First-principles data

Al4NiPt3Sr2 [#21], Hf_Sr defect, 1 in 6; SevenNet-l3i5 (machine-learned potential); substitution energy 0.50 eV
Zn3LaN3 [#194], neutral V_La defect, 42-atom cell; BLYP; net spin moment of the cell 1.048 μB; largest spin moment on one atom 0.141 μB
PdPtRuTa [#47], neutral O_i defect, 32-atom cell; DFT (r2SCAN); largest shift of a host atom 0.231 Å
ordered Ga0.5Al0.5Sb0.75P0.25 [#6]; DFT-PBEsol; energy of formation -0.16 eV/atom